Calculated properties

NbZrSe₂Te₂ (space group C2/m) was studied in rVV10, where its mean distance from the Nb site to its 6 nearest neighbours equals 2.789 Å.